{"formula": "amorphous HfO₂ surface bearing 6.7 OH groups per nm²", "case": "reaction C6H4N3* + H2O → benzotriazole + OH* at a full inhibitor layer of benzotriazole (bound by benzotriazole + OH* → C6H4N3* + H2O; 4.2 per nm²), 1.19 nm² cell", "xc": "r2SCAN+rVV10", "remark": "one patch of a glass that a learned potential made", "r(O–Hf) for the bond formed, product structure [angstrom]": 1.98}